Simulation summary

BLYP gives MgGa2 (P6/mmm, No. 191) (remark: doubtful) a mean Fermi velocity of 11.66 10⁵ m/s.

r2SCANh+SOC predicts that SrInAlTe4 (P4/nbm, No. 125) has a volume of 35.6 Å³/atom.